First-principles data

* Pb2MgF6 (C2/c): DFT-HSE06 computed band gap E_g 6.02 eV
* BaSi2S5 (Fd-3m): DD-r2SCANH with spin-orbit coupling computed band gap E_g 4.57 eV
* Li2EuTe2 (I4/mmm, tetragonal): DFT-PBE computed band gap E_g 0.05 eV
* Na5NiS4 (I-42m, tetragonal): BEEF-vdW computed band gap E_g 0.33 eV
* PbCu2Sc2O5 (P2_1/m, monoclinic): r2SCAN+rVV10 computed band gap E_g 1.57 eV
* CsYHgO3 (Cmcm, orthorhombic): DFT-HSE06 computed band gap E_g 3.69 eV
* K3Na3Lu8O15 (C2/m, monoclinic): r2SCANh computed band gap E_g 5.32 eV
* RhAsS (Pca21): DFT-HSE06 computed band gap E_g 1.87 eV; vs observed: RhAsS (phase not stated): band gap = 1.2 eV
* CaSn2Cl6 (Amm2): DFT-HSE06 computed band gap E_g 3.65 eV
* Cs2RbLuCl6 (Fm-3m, cubic): DFT-r2SCAN computed band gap E_g 5.77 eV
* Ba2B3O4F5 (P2_1, monoclinic): DD-r2SCANH with spin-orbit coupling computed band gap E_g 11.37 eV
* Lu2Be2O5 (C2/c): DFT-HSE06 computed band gap E_g 5.99 eV
* Cs2TiTe3 (Cmcm, orthorhombic): DFT-HSE06 computed band gap E_g 1.17 eV
* RbTe (Pbam, orthorhombic): DFT-HSE06 computed band gap E_g 1.61 eV
* AlSiCN (P3m1, trigonal): r2SCANh computed band gap E_g 1.52 eV
* Rb3Ag3As2 (R-3m, rhombohedral): DFT-HSE06 computed band gap E_g 1.93 eV